DFT results

At the DFT-r2SCAN level, Ag2BiScS4 in P2/m shows a highest polar longitudinal optical phonon frequency of 296 cm-1.

According to DFT-r2SCAN, Ca3P3N7 in P2/c has a highest polar longitudinal optical phonon frequency of 1215 cm-1.

At the r2SCAN and r2SCAN+rVV10 level, KZnSb in P63/mmc shows a highest polar longitudinal optical phonon frequency of 229 cm-1.

At the r2SCAN and r2SCAN+rVV10 level, K2HgSnSe4 in I-42m shows a highest polar longitudinal optical phonon frequency of 253 cm-1.

According to DFT-r2SCAN, Na2Be2Si3O9 in Pnma has a highest polar longitudinal optical phonon frequency of 1163 cm-1.

According to r2SCAN and r2SCAN+rVV10, RbGaS2 in C2/c has a highest polar longitudinal optical phonon frequency of 398 cm-1.

At the r2SCAN and r2SCAN+rVV10 level, Ba2Ag2AsP in P-6m2 shows a highest polar longitudinal optical phonon frequency of 231 cm-1.

According to DFT-r2SCAN, LiSr2(CN2)I3 in Fd-3m has a highest polar longitudinal optical phonon frequency of 2041 cm-1.

At the r2SCAN and r2SCAN+rVV10 level, silicon ditelluride in Ibam shows a highest polar longitudinal optical phonon frequency of 391 cm-1.

According to DFT-r2SCAN, silica in Cm has a highest polar longitudinal optical phonon frequency of 1259 cm-1.

According to r2SCAN and r2SCAN+rVV10, In(TeO3)Cl in P21/c has a highest polar longitudinal optical phonon frequency of 803 cm-1.

According to r2SCAN and r2SCAN+rVV10, BiIn3S4 in Cc has a highest polar longitudinal optical phonon frequency of 315 cm-1.

At the r2SCAN and r2SCAN+rVV10 level, Ba2GeSe2S2 in P21/m shows a highest polar longitudinal optical phonon frequency of 409 cm-1.

At the DFT-r2SCAN level, BABF in P-62c shows a highest polar longitudinal optical phonon frequency of 1384 cm-1.

At the DFT-r2SCAN level, silver orthoborate in R-3c shows a highest polar longitudinal optical phonon frequency of 1289 cm-1.

At the r2SCAN+U and HSE06 level, BaCr(PO4)2 in P-3 shows a highest polar longitudinal optical phonon frequency of 1152 cm-1.

According to r2SCAN and HSE06, AgMoTeO6 in P-31c has a highest polar longitudinal optical phonon frequency of 680 cm-1.

At the DFT-r2SCAN level, KIn(TeO3)2 in Pnma shows a highest polar longitudinal optical phonon frequency of 813 cm-1.

According to r2SCAN and r2SCAN+rVV10, platinum disulfide in R-3m has a highest polar longitudinal optical phonon frequency of 332 cm-1.

According to DFT-r2SCAN, Zn2TiO4 in Fd-3m has a highest polar longitudinal optical phonon frequency of 783 cm-1.

At the DFT-r2SCAN level, type-VIII clathrate silicon shows a highest polar longitudinal optical phonon frequency of 517 cm-1. In experiments on Si (diamond, Fd-3m), the zone-centre LO phonon is 521 cm⁻¹ (298 K, Raman scattering).

At the r2SCAN and r2SCAN+rVV10 level, C4H3Cl4O4Rb in P-1 shows a highest polar longitudinal optical phonon frequency of 3134 cm-1.

At the DFT-r2SCAN level, GaAlP2 in P-4m2 shows a highest polar longitudinal optical phonon frequency of 477 cm-1.

At the DFT-r2SCAN level, SrNbAsO6 in P312 shows a highest polar longitudinal optical phonon frequency of 732 cm-1.